Calculated properties

compound & system & method & result \\
\hline
gas-phase reaction SiF3OCH3 + CH3OH → SiF2(OCH3)2 + HF & - & ωB97X-D3(BJ) & R_Si–F (reacting bond in reactant 1) 1.57 Å; MBO of the reacting Si–F bond in reactant 1 1.19; Hirshfeld charge of Si in the first reactant 0.64 e; reacting H-O bond distance in reactant 2 0.96 Å; H–O Mayer bond order in the second reactant (reacting bond) 0.98 \\
intermediate in the gas-phase formation of PtClF5 and SiCl3F from PtF6 and SiCl4 via ligand exchange & triplet, whose only reacting bonds are the old Pt-F and the new Si-F & ωB97X-D3(BJ) & distance between the Si and F atoms that become bonded in the reaction 1.66 Å; Mayer bond order (MBO) of the Si–F bond created during the reaction 0.87 \\
gas-phase silyl group transfer between HfF4 and Si2Cl6 producing Hf(SiCl3)F3 and SiCl3F & - & ωB97X-D3(BJ) & length of the new silicon–fluorine bond in the second reaction product 1.58 Å; Mayer bond index for the Si-F bond formed in the second product 1.18; Hirshfeld charge on Si in the second product 0.42 e \\
product complex of the vapor-phase ligand redistribution NbH2F3 + SiH4 → NbH3F2 + SiH3F & singlet spin state & ωB97X-D3(BJ) & distance between the Si and F atoms that become bonded in the reaction 1.64 Å; Mayer bond order (MBO) of the Si–F bond created during the reaction 0.89 \\
pre-reaction complex of the gas-phase ligand exchange HfF4 + SiH(CH3)3 → HfHF3 + SiF(CH3)3 & singlet spin state & ωB97X-D3(BJ) & distance between the Si and F atoms that become bonded in the reaction 3.20 Å; Mayer bond order (MBO) of the Si–F bond created during the reaction 0.00 \\